Calculated properties

Crystal & Space group & Case & Theory & Remark & Result \\
\hline
a-In–Ga–Zn–O with cation ratio In:Ga:Zn = 4:2:3 & - & Ga atom (bonded to 4 O; 2.82 Å from the defect) at interstitial H (charge +1; as a hydroxyl; nearest metals Ga at 2.3 Å, Zn at 2.4 Å, Ga at 2.8 Å, In at 3.1 Å and Zn at 3.2 Å) & HSE06 on r2SCAN geometries & such values missed their lab check; a learned potential made the glass & ⁷¹Ga QCC (C_Q) 18.9 MHz \\
2H-WSe2 & P63/mmc & As at the W position, under the most favourable growth conditions for the dopant, Δμ_As = -0.34 eV and Δμ_W = -1.83 eV relative to the elemental phases & r2SCAN+rVV10 with HSE06 band edges & not checked against measurements & charge-state +1 formation energy (E_F at the VB maximum) 2.92 eV; charge-state 0 formation energy (E_F at the VB maximum) 2.91 eV; charge-state -1 formation energy (E_F at the VB maximum) 3.48 eV; formation energy (E_F = E_g/2) 2.72 eV \\
a-In–Ga–Zn–O with cation ratio In:Ga:Zn = 1:3:2 & - & O atom (bonded to 1 Ga and 2 Zn; 2.76 Å from the defect) at an O vacancy holding one H (charge +1; as H on metal; the missing O was bonded to 1 In, 1 Ga and 1 Zn; nearest metals Zn at 1.8 Å, In at 2.2 Å, Ga at 2.7 Å, Zn at 3.3 Å and Zn at 3.7 Å) & HSE06 on r2SCAN geometries & such values missed their lab check; a learned potential made the glass & ¹⁷O quadrupolar coupling constant C_Q 4.15 MHz \\
reaction ReI3(g) + e⁻ → ReI2⁺(g) + I⁻(g) + e⁻ & - & - & B2GP-PLYP-D3(BJ)//ωB97X-D3(BJ) & not checked against measurements & E_th (thermochemical, 0 K) 7.68 eV \\
gas-phase reaction Ba(allyl)2 → Ba(allyl) + allyl & - & - & ωB97M-V//PBE0-D3(BJ) & not checked against measurements & bond dissociation enthalpy, ΔH_298 248.1 kJ/mol; G(products) − G(reactants) at 298 K and 1 bar 199 kJ/mol; G(products) − G(reactants) at 500 K and 1 bar 163 kJ/mol; G(products) − G(reactants) at 700 K and 1 bar 128 kJ/mol \\
two-atom system of uncharged H and Cr in free space & - & best candidate found for the electronic ground state & scalar-relativistic r2SCAN & - & energy of the HOMO with the atoms 0.6 Å apart -3.06 eV; energy of the HOMO with the atoms 0.7 Å apart -3.29 eV; energy of the HOMO with the atoms 0.8 Å apart -3.52 eV; energy of the HOMO with the atoms 0.9 Å apart -3.72 eV; energy of the HOMO with the atoms 1 Å apart -3.91 eV; energy of the HOMO with the atoms 1.1 Å apart -4.08 eV \\
SiCl4 adsorbed on Si(111)-(1×1)-Cl with monolayer Cl termination of the top Si atoms & - & adsorbed without dissociation, 0.87/nm² & RPBE-D3//r2SCAN+rVV10 & not checked against measurements & adsorption energy (negative if bound) -0.27 eV \\
thermal ALD of CoSi on Co/Si-terminated CoSi(100) using Co(acac)3 followed by Si3H8 & - & doses: 10 Pa for 2 s then 100 Pa for 10 s, with 5 s purges, acac: acetylacetonate & a mean-field microkinetic model on rev-vdW-DF2 (worse than guessing on published processes) & this model missed its lab check; the model has no sink for the precursor's carbon, so any that stays limits growth; no growth of CoSi, with solid SiO2 favoured; that may be false, as this functional puts deposition too far uphill; not yet steady & net areal density of Co atoms added per cycle at 100 °C 0.00 atoms/nm²; net areal density of Si atoms added per cycle at 100 °C 0.0063 atoms/nm² \\